Calculated properties

crystal  symmetry  case  method  remark  result
Pd2Si  P-62m  -3% biaxial strain in the (0001) plane  DFT (PBEsol)  -  density of states within about 0.2 eV of the Fermi energy 0.221 states/eV per atom
hexagonal Ga2 Y1  P6/mmm, #191  -  DFT (PBEsol)  -  density of states within about 0.2 eV of the Fermi energy 0.413 states/eV per atom; mean carrier speed at the Fermi energy 6.379 10⁵ m/s; Voigt–Reuss–Hill shear modulus 59.11 GPa; E<sub>VRH</sub> 142.8 GPa; elastic stiffness c11 191.2 GPa; elastic stiffness c12 55.77 GPa
orthorhombic In1 Nb1 V2  Ama2, #40  under biaxial strain of -0.75% in the (001) plane  DFT (PBE)  -  density of states within about 0.2 eV of the Fermi energy 1.236 states/eV per atom; strain-induced change in total energy 1.102 meV/atom; average in-plane stress (tensile positive) -1.631 GPa
monoclinic Ge4 Pt1 Ti3  Pm, #6  -  DFT (LDA)  -  density of states within about 0.2 eV of the Fermi energy 0.513 states/eV per atom
cubic nickel disilicide  Fm-3m, #225  -1% axial strain in the [111] direction  DFT (LDA)  -  density of states within about 0.2 eV of the Fermi energy 0.288 states/eV per atom; mean carrier speed at the Fermi energy 6.635 10⁵ m/s; strain-induced change in total energy 0.874 meV/atom; axial stress under uniaxial loading (tensile positive) -2.279 GPa
B2 MnPt  Pm-3m  -  DFT (LDA)  not the ground state; doubtful  density of states within about 0.2 eV of the Fermi energy 0.915 states/eV per atom; mean carrier speed at the Fermi energy 3.662 10⁵ m/s; spin polarization near E<sub>F</sub> -38.43 %
monoclinic N4 Nb1 Ta1 Ti2  P2/m, #10  +3.6% shear deformation between [001] and [010]  DFT (LDA)  -  density of states within about 0.2 eV of the Fermi energy 0.439 states/eV per atom
niobium diselenide  -  freestanding sheet, -1.2% in-plane biaxial strain  DFT (r2SCAN)  -  density of states within about 0.2 eV of the Fermi energy 0.866 states/eV per atom; strain-induced change in total energy 4.621 meV/atom; average in-plane stress (tensile positive) -1.653 N/m
orthorhombic ruthenium diboride  -  +2% axial strain in the [001] direction  DFT (r2SCAN)  -  density of states within about 0.2 eV of the Fermi energy 0.197 states/eV per atom; strain-induced change in total energy 7.186 meV/atom; axial stress under uniaxial loading (tensile positive) 12.50 GPa
trigonal C1 N2 V6  P312, #149  -  DFT (PBEsol)  -  density of states within about 0.2 eV of the Fermi energy 0.508 states/eV per atom
Sr2NbTiO6  P4/mmm  -  DFT (PBEsol)  -  density of states within about 0.2 eV of the Fermi energy 0.206 states/eV per atom
monoclinic Hf1 S1 Sn1 Te3  Pm, #6  -  r2SCAN+rVV10  doubtful  density of states within about 0.2 eV of the Fermi energy 0.191 states/eV per atom